Simulation summary

DFT (r2SCAN) run on monoclinic Ga7P3As3Sb (Cm), neutral phosphorus antisite on the arsenic site (PAs) (site 2 of 3), 42 atoms per supercell finished: calculated energy of the lowest unoccupied state relative to the highest occupied state = 0.198 eV
DFT (PBEsol) run on monoclinic Hf6ZrNbN8 (hafnium zirconium niobium nitride) (Cm), neutral nitrogen vacancy (VN) (site 7 of 8), vs. pure elements, 48 atoms/cell finished: E_form = 3.34 eV
hybrid DFT (HSE06) run on orthorhombic WPt2 intermetallic (Immm), zinc dopant on a platinum site (ZnPt), site fraction 1/18 finished: average DOS within approximately ±0.4 eV of the Fermi level = 0.401 states/eV per atom
v2-sregTM run on orthorhombic Mg8PdAu2 intermetallic (Immm), (001) surface, 18.7 Å slab finished: average DOS within approximately ±0.2 eV of the Fermi level = 0.397 states/eV per atom
r²SCAN+SOC run on orthorhombic Pd5CuSn2 intermetallic (Pbam), neutral tin antisite on the palladium site (SnPd) (site 2 of 3), vs. pure elements, 32 atoms/cell (remark: doubtful: it includes the strain energy of another functional's geometry) finished: E_form = 1.44 eV
BLYP run on orthorhombic HfRuSi (hafnium ruthenium silicide) (Pnma), (100) surface, 6.4 Å slab finished: electron work function = 4.04 eV
hybrid DFT (HSE06) run on SrZrPd2 (P4/mmm) (remark: doubtful: it includes the strain energy of another functional's geometry) finished: enthalpy of formation = -0.70 eV per atom
r²SCAN+D3(BJ)+SOC run on monoclinic Sr3Au4Al2 intermetallic (C2/m), platinum dopant on a gold site (PtAu) (3-fold site), site fraction 1/12 (remark: doubtful: it includes the strain energy of another functional's geometry) finished: ΔE_sub = -0.51 eV
r²SCAN+D3(BJ) run on trigonal AsSeCl (P3m1), 2D form, 2-layer finished: directional harmonic mean hole mass ⟨1/mh*⟩⁻¹ = 0.794 m0
DFT (PBEsol) run on orthorhombic CaYZn4 intermetallic (Immm) finished: average DOS within approximately ±0.4 eV of the Fermi level = 0.623 states/eV per atom
DFT (PBEsol) run on tetragonal Hf6TiN7 (hafnium titanium nitride) (I4/mmm) finished: enthalpy of formation = -1.87 eV per atom
DFT (r2SCAN) run on monoclinic RbNaCdO2 (rubidium sodium cadmium oxide) (C2/c) finished: enthalpy of formation = -1.31 eV per atom
PET-MAD-S 1.6 (machine-learned potential) run on tetragonal Ba4Ru4AsP3F4 (I4mm) finished: cell volume per atom = 19.8 Å^3/atom
TASK run on tetragonal FeMoO4Cl (P4/nmm) (remark: not the ground state) finished: largest atomic spin magnetic moment = 4.194 μ_B
mBEEF run on tetragonal Ti4Cu3Al intermetallic (P4mm) finished: average DOS within approximately ±0.4 eV of the Fermi level = 0.518 states/eV per atom
hybrid DFT (HSE06) run on monoclinic In4P2AsSb (Cm), selenium dopant on an arsenic site (SeAs) (site 2 of 2), site fraction 1/6 (remark: doubtful: it includes the strain energy of another functional's geometry) finished: ΔE_sub = 0.17 eV
DFT (r2SCAN) run on cubic Fe13Si3 (iron silicide) (Pm-3m) finished: average DOS within approximately ±0.4 eV of the Fermi level = 0.690 states/eV per atom, spin polarisation in the vicinity of the Fermi level = -44.33 %, largest atomic spin magnetic moment = 2.864 μ_B
DFT (r2SCAN) run on tetragonal Cs2Lu2Bi2S (cesium lutetium bismuth sulfide) (I4/mmm), neutral bismuth vacancy (VBi), vs. pure elements, 35 atoms/cell finished: E_form = 2.57 eV
hybrid DFT (HSE06) run on tetragonal Au2Cu3 intermetallic (P4/m), platinum dopant on a gold site (PtAu), site fraction 1/12 finished: ΔE_sub = -0.51 eV
hybrid DFT (HSE06) run on monoclinic indium vanadate (C2/m), gallium dopant on an indium site (Ga_In) (site 2 of 2), site fraction 1/4 finished: calculated width of the largest electronic gap close to EF = 4.622 eV, calculated energy of the lowest unoccupied state relative to the highest occupied state = 4.622 eV
hybrid DFT (HSE06) run on orthorhombic CuGa3Al2O8 (copper gallium aluminum oxide) (Imm2), sulfur dopant on an oxygen site (SO) (next to 2 Al and 2 Ga), site fraction 1/16 finished: ΔE_sub = 3.64 eV
SCAN+rVV10 run on hexagonal NbV2 intermetallic (P63/mmc), hafnium dopant on a vanadium site (Hf_V) (6-fold site), site fraction 1/24 finished: average DOS within approximately ±0.4 eV of the Fermi level = 1.012 states/eV per atom
vdW-DF-C09 run on tetragonal Zr5TaGe4 (zirconium tantalum germanide) (P4/m), neutral zirconium vacancy (VZr) (6-fold site), 30 atoms per supercell finished: average DOS within approximately ±0.4 eV of the Fermi level = 0.652 states/eV per atom
DD-RSH-CAM run on monoclinic Ga2Se2Te (Cc), neutral tellurium vacancy (VTe), 40 atoms per supercell finished: calculated width of the largest electronic gap close to EF = 1.921 eV, calculated energy of the lowest unoccupied state relative to the highest occupied state = 1.921 eV
PET-OMat-S (machine-learned potential) run on BaZnGa (P63/mmc), (11-20) surface, 4.4 Å film finished: specific surface energy = 0.55 J m⁻²
DFT (r2SCAN) run on tetragonal Pt5ZnAs (platinum zinc arsenide) (P4/mmm), neutral platinum interstitial (Pt_i), vs. pure elements, 28 atoms/cell finished: E_form = 2.38 eV
DFT (r2SCAN) run on tetragonal YRh2Zn2 intermetallic (P4/mbm), (101) surface, 11.2 Å slab finished: average nearest-neighbor distance ⟨dNN⟩ = 2.578 Å, extent of the slab's atomic coordinates along the surface normal = 10.15 Å, shortest nearest-neighbor distance = 2.488 Å
DFT (PBEsol) run on rhombohedral HfZrCS (R3m), neutral carbon vacancy (VC), 28 atoms per supercell finished: average DOS within approximately ±0.4 eV of the Fermi level = 0.335 states/eV per atom
vdW-DF run on tetragonal BaFeCoP2 (barium iron cobalt phosphide) (I-4m2), neutral cobalt antisite on the iron site (CoFe), vs. pure elements, 25 atoms/cell (remark: doubtful: it includes the strain energy of another functional's geometry) finished: E_form = -0.03 eV
HISS run on WC-type MoN (P-6m2) finished: average DOS within approximately ±0.4 eV of the Fermi level = 0.430 states/eV per atom
N12 run on Sr2Ca2SiGe3N4 (Pm) finished: cell volume per atom = 16.3 Å^3/atom
HISS run on rhombohedral Mg3AuZn8 intermetallic (R3m) finished: average DOS within approximately ±0.4 eV of the Fermi level = 0.209 states/eV per atom